{"compound": "chalcopyrite lithium aluminum telluride", "system": "substitutional Zn on the Al site, 1 out of 10", "method": "mBEEF", "remark": "doubtful: it includes the strain energy of another functional's geometry", "energy of substitution [eV]": 1.7}
{"compound": "IrPtSi4", "space_group": "Fddd", "system": "substitutional Ga on the Si site, 1 out of 16", "method": "DFT-HSE06", "energy of substitution [eV]": 0.0}
{"compound": "Ca2Bi2Se5", "space_group": "P-3m1", "system": "substitutional Lu on the Ca site, 1 out of 8", "method": "r2SCAN+D3(BJ)", "energy of substitution [eV]": 0.8}
{"compound": "LaPdGa", "space_group": "P31m", "system": "substitutional In on the Ga site, 1 out of 9", "method": "DFT-HSE06", "energy of substitution [eV]": 0.1}
{"compound": "NaCN4H3O", "space_group": "Pmma", "system": "substitutional B on the C site, 1 out of 4", "method": "r2SCAN+D3(BJ)", "energy of substitution [eV]": 1.2}
{"compound": "Hf2TaS4Se2", "space_group": "P3m1", "system": "substitutional Fe on the Ta site, 1 out of 4", "method": "PET-OMat-S (machine-learned potential)", "remark": "doubtful: it includes the strain energy of another functional's geometry", "energy of substitution [eV]": 1.7}
{"compound": "Ti4W4C5", "space_group": "R3m", "system": "substitutional vanadium on the Ti site (3-fold site), 1 out of 8", "method": "DFT-PBEsol", "energy of substitution [eV]": 0.8}
{"compound": "Ge3N4", "space_group": "I41/amd", "system": "Fe substituting for Ge (4-fold site), 1 in 12", "method": "DFT-PBEsol", "energy of substitution [eV]": 2.2}